Computed values

Na2SrPbF6 in R3
functional: r²SCAN
density of states effective mass for electrons: 0.93 m₀
NC (300 K): 2.3e+19 cm⁻³
energy offset of the second conduction band from the first: 1.59 eV
effective mass of a hole (m*h): 7.7 m₀
density-of-states mass md* for holes: 17 m₀
effective valence band density of states (300 K): 1.7e+21 cm⁻³

ordered NaI0.2Br0.8 in I4/mmm
functional: r2SCAN+rVV10
density of states effective mass for electrons: 0.33 m₀
NC (300 K): 4.7e+18 cm⁻³
energy offset of the second conduction band from the first: 1.02 eV
effective mass of a hole (m*h): 1.4 m₀
density-of-states mass md* for holes: 9.7 m₀
effective valence band density of states (300 K): 7.6e+20 cm⁻³

C28H26N4S4 in P-1
functional: r2SCAN+rVV10
density of states effective mass for electrons: 14 m₀
NC (300 K): 1.3e+21 cm⁻³
energy offset of the second conduction band from the first: 1.65 eV
effective mass of a hole (m*h): 9.0 m₀
density-of-states mass md* for holes: 5.6 m₀
effective valence band density of states (300 K): 3.3e+20 cm⁻³

K3NdAc2Te6 in C2/m
functional: r2SCAN+rVV10
density of states effective mass for electrons: 1.1 m₀
NC (300 K): 3e+19 cm⁻³
energy offset of the second conduction band from the first: 0.24 eV
effective mass of a hole (m*h): 0.81 m₀
density-of-states mass md* for holes: 1.2 m₀
effective valence band density of states (300 K): 3.4e+19 cm⁻³